Simulation summary

With r2SCAN, we obtain for orthorhombic SrYAuS3 in Cmcm, orthorhombic a distance to the next valence band of 0.00 eV.